Computed values

InGa5Sb6 (space group R3, rhombohedral), (0001)-plane biaxial strain: +2%
functional: LDA
energy relative to the unstrained cell: 8.470 meV/atom
mean in-plane stress, positive in tension: 2.263 GPa